With r²SCAN, we obtain for AgVTeO6 [P-31c] a mean atomic volume of 13 A^3/atom.
With r2SCAN+rVV10, we obtain for the (001) surface of NbW2O8 [P21/m] (remark: perhaps lowered by a distortion) a surface energy σ of 0.7 J/m².
Calculations on CdSn2Te3 [P-3m1] with r2SCAN+rVV10 yield an elastic shear modulus of 21 GPa and a Young's modulus of 56 GPa.
Calculations on hexagonal ErInO3 with r2SCAN+rVV10, averaged at 300 K yield a direction-averaged hole mass of 2.41 m_0.
With r2SCAN+U, we obtain for monoclinic FePO4 [P21/c] a ΔG(*OH) of 1.58 eV, an O₂ evolution overvoltage of 1.28 V and a reaction Gibbs energy ΔG of the OH-to-O step of 2.51 eV.
With r²SCAN, we obtain for the (010) surface of NaInSn2 [P212121] a surface energy σ of 0.5 J/m².
With r²SCAN, we obtain for Vac_O^{0} in perovskite CdVO3 a M_tot(with vacancy) − M_tot(pristine) of 2 Bohr magnetons.
With HSE06, we obtain for iridarsenite (iridium diarsenide) [P2_1/c] a theoretical energy gap of 1.4 eV. As measured, it has an optical gap of 1.0 eV (arsenopyrite type, powder, 298 K, approximate value, diffuse reflectance).
Calculations on the (110) surface of K2ZnGe2O6 [C2221] with r²SCAN yield an ionization potential (IP) of 5.3 eV.
Calculations on Ti_Sn in Be2SnSiAs4 [I-4] with the study of a defect (r2SCAN, against HSE06's band edges) yield a defect formation energy for a midgap Fermi level, minimized over the allowed atomic chemical potentials of 1.30 eV and a defect formation energy E_f (most stable site, E_F at mid-gap, growth conditions favoring the defect) of 1.30 eV.
With r²SCAN, we obtain for Sc2Co2Al [Immm] (remark: the magnetic order is undecided) a net magnetic moment μ of 0.0 μB/atom.
Calculations on Fe3Pb2 [R-3m] with r²SCAN yield a minimum site-exchange energy of two unlike atoms of 1.46 eV.